Computed values

rhombohedral VCu₃TeS₃ (space group R3m, #160), (112̄0) face, top layer Cu, then S / r2SCAN meta-GGA / calculated surface electronic gap: 0.76 eV